DFT-PBEsol predicts that the Σ9 (114)[1-10] symmetric tilt grain boundary in bcc W (34-site bicrystal, 4.5 Å wide at its narrowest, GBs every 13 Å, 450 eV basis cutoff, strained along the GB normal at 0 K with lateral lattice constants fixed, ε = 0 at the pristine bicrystal length, positive = tensile) has a normal stress at 14.25% strain of 35.9 GPa.